Simulation summary

Compound; Symmetry; Theory; Result
orthorhombic EuIrSn2; Cmcm, no. 63; r2SCAN meta-GGA; "magnitude of the Ir quadrupole coupling constant 193 MHz; frequency of the uppermost Ir NQR line 108 MHz"
tetragonal Ir2MnPt; P4/mmm, no. 123; r2SCAN meta-GGA; "magnitude of the Ir quadrupole coupling constant 102 MHz; frequency of the uppermost Ir NQR line 51.4 MHz; principal EFG component Vzz at the Pt site -6.18 ×10²¹ V/m²; EFG asymmetry parameter η at the Pt site 0.30"
tetragonal AlHfIr2; P4/mmm, no. 123; r2SCAN meta-GGA; "magnitude of the Hf quadrupole coupling constant 976 MHz; frequency of the uppermost Hf NQR line 209 MHz"
CuPdIrS4; Imma; r2SCAN meta-GGA; "magnitude of the Ir quadrupole coupling constant 220 MHz; frequency of the uppermost Ir NQR line 110 MHz"
orthorhombic CaIn3Ir; Pnma, no. 62; r2SCAN meta-GGA; "magnitude of the Ir quadrupole coupling constant 97.3 MHz; frequency of the uppermost Ir NQR line 52.2 MHz"
orthorhombic InMnZr2; Pmma, no. 51; r2SCAN meta-GGA; "magnitude of the Mn quadrupole coupling constant 41.1 MHz; frequency of the uppermost Mn NQR line 12.3 MHz; principal EFG component Vzz at the In site -4.61 ×10²¹ V/m²; EFG asymmetry parameter η at the In site 0.91; magnitude of the In quadrupole coupling constant 86.0 MHz; frequency of the uppermost In NQR line 13.3 MHz"
Cs2Au2GeS4; Fddd; r2SCAN+rVV10; "magnitude of the Au quadrupole coupling constant 696 MHz; frequency of the uppermost Au NQR line 357 MHz"
orthorhombic IrKO6Te; Imma, no. 74; r2SCAN meta-GGA; "magnitude of the Ir quadrupole coupling constant 601 MHz; frequency of the uppermost Ir NQR line 303 MHz"
hexagonal GeIrLa; P6_3/mmc, no. 194; r2SCAN meta-GGA; "magnitude of the Ir quadrupole coupling constant 555 MHz; frequency of the uppermost Ir NQR line 277 MHz"
hexagonal BaIrO3; P6_3/mmc, no. 194; r2SCAN meta-GGA; "magnitude of the Ir quadrupole coupling constant 509 MHz; frequency of the uppermost Ir NQR line 254 MHz"
Rb2CuHgCl5; Cmc21; r2SCAN+rVV10; "magnitude of the Hg quadrupole coupling constant 147 MHz; frequency of the uppermost Hg NQR line 77.0 MHz"
orthorhombic AuO3Sr2; Immm, no. 71; r2SCAN meta-GGA; "magnitude of the Au quadrupole coupling constant 521 MHz; frequency of the uppermost Au NQR line 263 MHz"